[PBEsol] YCr2Si2 [I4/mmm], +2% biaxial strain in the (001) plane, other dimensions held: N(E) within ~0.2 eV of EF = 0.482 states/eV per atom, largest local spin magnetic moment μ_spin = 2.049 μ_B, strain energy = 10.27 meV/atom, average in-plane stress (tensile positive) = 5.061 GPa
[HLE17] PbWS2Se2 [C2/m]: N(E) within ~0.2 eV of EF = 0.413 states/eV per atom
[r²SCAN] tetragonal ZrSc4N5 [I4/m]: N(E) within ~0.2 eV of EF = 0.142 states/eV per atom
[PBEsol] cubic Co7Mn [Fm-3m], +2% (001) biaxial strain: N(E) within ~0.2 eV of EF = 1.483 states/eV per atom, spin polarization P close to the Fermi level = -22.91 %, largest local spin magnetic moment μ_spin = 2.048 μ_B, magnetocrystalline anisotropy energy (MAE, easy axis positive) = 0.001 meV/atom, Ku = 0.020 MJ/m³, local orbital moment on the most magnetic species = 0.019 μ_B
[MS0] hexagonal GaInY4N2 [P-6m2]: N(E) within ~0.2 eV of EF = 0.501 states/eV per atom
[AM05] Hf7Mo [P4/mmm]: N(E) within ~0.2 eV of EF = 1.457 states/eV per atom
[PBEsol] Nb3Co3Pt2 [Pmm2], on the lattice of Mo3Co3Pt2: N(E) within ~0.2 eV of EF = 0.952 states/eV per atom, spin polarization P close to the Fermi level = -22.31 %, largest local spin magnetic moment μ_spin = 1.372 μ_B
[optB86b-vdW] Sc4PdPt2Ga [R-3m], +1.5% uniaxial strain along [0001]: N(E) within ~0.2 eV of EF = 0.607 states/eV per atom
[PBEsol] body-centered cubic strontium, -1.5% (111) biaxial strain: N(E) within ~0.2 eV of EF = 1.089 states/eV per atom, mean Fermi speed = 2.941 10⁵ m/s, strain energy = 3.729 meV/atom, average in-plane stress (tensile positive) = -0.543 GPa
[r²SCAN] Ru8Ge [I4/mmm]: N(E) within ~0.2 eV of EF = 0.836 states/eV per atom
[optB88-vdW] monoclinic InZnGeAs3 [Cm], -1.5% (001) biaxial strain: N(E) within ~0.2 eV of EF = 0.026 states/eV per atom
[optB88-vdW] orthorhombic tungsten digermanide (WGe2) [Fddd], in the TiGe2 lattice: N(E) within ~0.2 eV of EF = 0.430 states/eV per atom
[PBEsol] orthorhombic AuIr2Lu2YMg3 [Amm2]: N(E) within ~0.2 eV of EF = 0.585 states/eV per atom
[HSE06] monoclinic Ge3Si2C [Cm]: N(E) within ~0.2 eV of EF = 0.026 states/eV per atom
[r²SCAN] tetragonal InSc2SrGe [I4mm]: N(E) within ~0.2 eV of EF = 0.992 states/eV per atom
[r²SCAN] trigonal Zn2CdCuO4 [P3m1]: N(E) within ~0.2 eV of EF = 0.192 states/eV per atom, spin polarization P close to the Fermi level = -96.36 %, largest local spin magnetic moment μ_spin = 0.633 μ_B
[PBEsol] rhombohedral Al4AuCaGe2 [R-3m]: N(E) within ~0.2 eV of EF = 0.165 states/eV per atom
[PBEsol] monoclinic Ni2Pt2CoMn [P2/m]: N(E) within ~0.2 eV of EF = 1.204 states/eV per atom, arithmetic mean of the Voigt and Reuss shear moduli = 93.85 GPa, Young's modulus E in the Hill approximation = 244.6 GPa, largest local spin magnetic moment μ_spin = 3.213 μ_B, Poisson's ratio (Hill) = 0.303, polycrystalline P-wave velocity = 4.899 km/s
[AM05] tetragonal ZnAuY4 [P4/mmm]: N(E) within ~0.2 eV of EF = 1.402 states/eV per atom
[vdW-DF3-opt1] SrPtCuZn [R3m]: N(E) within ~0.2 eV of EF = 0.349 states/eV per atom, mean Fermi speed = 6.280 10⁵ m/s
[HSE06] Sb4SeTe5 [Imm2]: N(E) within ~0.2 eV of EF = 0.556 states/eV per atom
[SCAN] cubic manganese silicide (MnSi) [Pm-3m]: N(E) within ~0.2 eV of EF = 0.935 states/eV per atom, mean Fermi speed = 4.078 10⁵ m/s
[TPSS] orthorhombic Pt3IrW4 [Fmm2], [010] axis strained uniaxially by +1.6%: N(E) within ~0.2 eV of EF = 0.579 states/eV per atom
[HSE06] tetragonal NiRu3WSi5 [P4mm]: N(E) within ~0.2 eV of EF = 0.363 states/eV per atom